DFT results

Formula & System & Theory & Remark & Si 2p CLS vs. mean BE inside the Si [eV] \\
\hline
SiO2 on Si(111) & Si atom (bonded to 4 O at 1.60 to 1.63 Å; 5.8 Å into the amorphous SiO2 from the interface) in a stack & HSE06 ΔSCF & atoms' shifts narrowly missed their lab check; one small model of the interface; the frozen core made Si's shifts 12% too large in test molecules; includes this model's interface dipole & 3.89 \\